First-principles data

Calculations on an O atom (bonded to 2 Ga and 1 Zn at 1.83 to 1.90 Å) in non-crystalline InGaZnO₄ formed by cooling at 3 kelvin per picosecond (defect-free, quenched sample 5) with DFT (r2SCAN) (remark: such values missed their lab check; a learned potential made the glass) yield a quadrupole coupling C_Q of ¹⁷O of 4.93 MHz and a field-gradient asymmetry η of 0.77.
Calculations on a C atom (bonded to 3 F and C; one of 2 alike) of intact adsorbed hexafluoroacetylacetone (enol) on Mo(110)-(2×1)-O (θ = 1/2, 3-fold hollow sites) (coverage 0.89 per nm²) with RPBE ΔSCF on r2SCAN+rVV10 geometries (remark: its lab check passed, but had no case like this; at best metastable, as a reacted form is lower) yield a core-level C 1s binding energy (from the Fermi level, calibrated to one measured line) of 291.43 eV.
With rev-vdW-DF2, we obtain for the reaction MoCl4* + SiH3* → MoCl3* + SiH3Cl* on Si-terminated hexagonal MoSi2(10-11) (remark: this method missed its lab check; the surface itself rearranges; a much lower path may exist; further bonds break past the saddle) an activation barrier from the separately adsorbed reactants of 1.56 eV.
Calculations on vacancy-compensated Al-doped Pca2₁ Hf₀.₅Zr₀.₅O₂, Al on 12.5% of cation sites and vacancies on 3.12% of O sites (stress-free, one quasi-random Hf14Zr14Al4O62 cell, single domain, axis 1 the long one and 3 along the polarization as counted from fluorite) with DFT-PBEsol (remark: not checked against measurements; a more distorted form of the stress-free polar phase is lower; linear only in small strains) yield a piezoelectric constant d33,f of a clamped film (along c) of -8.03 pm/V.
With harmonic transition-state theory on r2SCAN+rVV10//rev-vdW-DF2, we obtain for SiBr₃I* → SiBr₂I* + Br* on the Si-terminated TaSi₂(10-12) surface (remark: the same calculation in rev-vdW-DF2 missed its lab check on barriers) a log10 of the forward rate constant in s⁻¹ (200 °C) of 7.4, a log10 of the forward rate constant in s⁻¹ (300 °C) of 8.3, a log10 of the forward rate constant in s⁻¹ (400 °C) of 9.0, a log10 of the backward rate constant in s⁻¹ (300 °C, per site at unit coverages) of -5.4 and a log10 of the reaction probability per collision from the gas (300 °C) of -4.3.
Calculations on polar orthorhombic Hf₀.₅Zr₀.₅O₂ with Ti substituting for 6.25% of the cations (clamped to the polar phase's (001) plane at -1% biaxial strain, in its own lowest orientation, one quasi-random Hf15Zr15Ti2O64 cell) with DFT (LDA) (remark: not checked against measurements) yield an energy relative to the polar Pca21 film of 0.0 meV per formula unit.
With RPBE, we obtain for the Ti monomer at an A step (square microfacet) on Ru(0001) (remark: the same calculation in r2SCAN+rVV10 missed its lab check on metal adatoms) an adsorption energy at the step's foot, from the free atom (negative if bound) of -6.272 eV.
Calculations on Ge on Al's site next to a vacancy of O in alpha-Al2O3 [R-3c] (charge 0, spin 1/2, about C1 symmetry, nucleus: Al with 5 O at 1.85 to 1.97 Å, 2.91 Å from the atom with the most spin) with hybrid DFT (HSE06) (remark: the sign means little, as η is near 1) yield a quadrupole coupling eQVzz/h of ²⁷Al of 2.18 MHz and a field-gradient asymmetry η of 0.94.
With r2SCAN+rVV10, we obtain for the reaction PH2(tBu) → C4H10P* + H* (by P-H scission, with the H going to the surface's O, opening one of the surface's Si-O bonds; PH2(tBu) = (tert-butyl)phosphine) on amorphous SiO2 with 4.1 OH per nm² (1.45 nm² cell) (remark: this method missed its lab check on barriers; a lower path may exist; one patch of a glass that a learned potential made; the slab has a lower form) an activation barrier (from the adsorbed state) of 2.49 eV and a transition-state energy (relative to the separated reactants) of 1.64 eV.
Calculations on lanthanum tritelluride [No. 63] (r2SCAN structure, axes a < c < b) with r2SCAN + Boltzmann transport with a constant mean free path (remark: this method missed its lab check; without dispersion, so weakly bound layers or chains may lie too far apart; may not be converged; so anisotropic that a polycrystal's value can lie far from the mean; numerically unsure, as it hardly conducts in one direction) yield an ordinary weak-field Hall coefficient at 295 K (negative if electron-like) (field along a) of -5.34 ×10⁻¹⁰ m³/C, an ordinary weak-field Hall coefficient at 295 K (negative if electron-like) (field along b) of 0.024 ×10⁻¹⁰ m³/C, an ordinary weak-field Hall coefficient at 295 K (negative if electron-like) (field along c) of -6.01 ×10⁻¹⁰ m³/C and an ordinary weak-field Hall coefficient at 295 K (negative if electron-like) (averaged over directions) of -3.78 ×10⁻¹⁰ m³/C.
With ωB97M-V/SMD//B3LYP-D4, we obtain for the third transition state in the aqueous cleavage of the Hf-O bond of Hf(OH)3-OTi(OH)3 (a cluster model of doped or mixed HfO2) by HF (3 further explicit waters, etchant at 1 mol/L, a path on which the metal first binds the new group; at this point: Hf-O breaks) a Hf-O Wiberg bond order (bond to the leaving group) of 0.05, an intrinsic atomic orbital charge on the central Hf of 1.84 e and an intrinsic atomic orbital charge on the leaving O of -0.77 e.
Calculations on the gas-phase dissociative ionization e⁻ + In(OiPr)3 → In(OiPr)2⁺ + OiPr + 2 e⁻ with ωB97M-V//ωB97X-D3(BJ) (remark: not checked against measurements) yield a thermochemical threshold energy at 0 K of 10.00 eV.